RPBE//rev-vdW-DF2 predicts that CHCHCCHCCH* + O* → CHCHCCHCC* + OH* on Ir(100) has a reaction barrier referenced to the separately adsorbed reactants of 1.15 eV.
r2SCAN+rVV10//rev-vdW-DF2 gives the Langmuir–Hinshelwood step RhCl3* + Si* → RhCl2* + SiCl* on the (111) surface of Rh precovered with 9.9 Si per nm² (in-plane cell area 1.01 nm²) (remark: the same calculation in rev-vdW-DF2 missed its lab check on clean surfaces' barriers; a bond is so stretched that an adsorbate may be little more than its pieces; it may split as it lands; the slab's lower magnetic state isn't used) a reaction barrier referenced to the separately adsorbed reactants of 0.57 eV.